| Formula | Symmetry | Functional | Result |
|---|---|---|---|
| trigonal N3Nb2V | P-3m1, no. 164 | PET-OMat-S (machine-learned potential) | atomic volume 10.3 Å³ per atom |
| rhombohedral ordered CdSe0.5S0.5 | R3m, no. 160 | Stillinger-Weber (force field) | ΔE relative to the P-4m2 configuration 1.663 meV atom⁻¹ |